DFT results

DFT-LDA run on Sc2Mn2Ni3Ru (#69) finished: DOS within ~0.2 eV of E_F = 0.659 states/eV per atom, spin polarization near E_F = -9.64 %, maximum site-projected spin moment = 3.324 μB
r2SCAN meta-GGA run on NbTi (#65) finished: DOS within ~0.2 eV of E_F = 1.608 states/eV per atom, Fermi velocity averaged over the Fermi surface = 3.665 10⁵ m/s, direction-averaged Drude plasma frequency = 6.486 eV, directionally averaged resistivity–mean free path product = 5.202 10⁻¹⁶ Ω m²
DFT (PBEsol) run on B20 PtAl (#198), applied [110]–[001] shear of +2.25% finished: DOS within ~0.2 eV of E_F = 0.203 states/eV per atom, elastic strain energy = 1.799 meV atom⁻¹, shear stress τ = 1.766 GPa
DFT (PBEsol) run on CuSc4C2S (#187) finished: DOS within ~0.2 eV of E_F = 0.469 states/eV per atom, Voigt–Reuss–Hill shear modulus = 57.16 GPa, modulus of elasticity (Hill average) = 146.8 GPa, second-order elastic constant C11 = 213.1 GPa, second-order elastic constant C12 = 78.04 GPa, second-order elastic constant C13 = 63.96 GPa